a-SiO2 with an OH site density of 4.1 sites/nm², (1-ethyl-1,4-cyclohexadiene)(ethylbenzene)ruthenium adsorbed on a full inhibitor layer of acetic acid (bound by AcOH + OH* → C2H3O2* + H2O; 3.4 per nm²), 1.45 nm² slab cell, gas phase at 10 Pa / transition-state theory on r²SCAN+rVV10 (remark: not checked against measurements; one patch of a glass that a learned potential made; the slab has a lower form; with estimated vibrations) / log10 of the equilibrium fractional coverage by the intact molecule, ignoring reactions (250 °C) -8.2